Simulation summary

1. BaBi2Al2O7 (R32): r²SCAN-L electron effective mass m* 0.90 m₀
2. SnC2N4 (Pn-3m): r²SCAN electron effective mass m* 1.15 m₀
3. Pb3Zn5S6Te2 (P3m1), on the lattice of Cd3Zn5S6Te2: vdW-DF2 (remark: doubtful) electron effective mass m* 0.60 m₀
4. Cs2SnF6 (Fm-3m): r²SCAN electron effective mass m* 0.71 m₀
5. RbBrF (I4/mmm), on the lattice of RbClF: TM electron effective mass m* 1.07 m₀
6. C12H4F4At2O2 (P-1): rVV10 (remark: doubtful) electron effective mass m* 2.13 m₀
7. Ga2SnGeO7 (Cm): SG4 electron effective mass m* 0.24 m₀
8. Mg2SnS4 (P-3m1): LDA electron effective mass m* 0.23 m₀
9. Ba2GeSe4 (P21/m), +3% biaxial strain in the (100) plane: r²SCAN electron effective mass m* 0.42 m₀
10. C17H22B10 (P-1), at 0.5 GPa: HSE06+D3(BJ) (remark: doubtful: the cell isn't fully relaxed) electron effective mass m* 4.24 m₀
11. SrSnO3 (Imma), +3.6% uniaxial strain along [010], other dimensions held: GLLB-SC electron effective mass m* 0.33 m₀
12. ZrMoWO8 (Cm), at 6 GPa: MGGAC electron effective mass m* 1.81 m₀
13. GaAl5P4As2 (Cm), -1% biaxial strain in the (001) plane: r²SCAN electron effective mass m* 0.41 m₀
14. wurtzite CdTe (P63mc): r²SCAN electron effective mass m* 0.09 m₀ [experiment: CdTe (zincblende, F-43m): electron mass = 0.1 m_e]
15. Zn2InPN4 (I-4): v2-sregTM electron effective mass m* 0.24 m₀
16. Cu2TiSe2Te (Imm2), -3% biaxial strain in the (001) plane: mBJ electron effective mass m* 1.06 m₀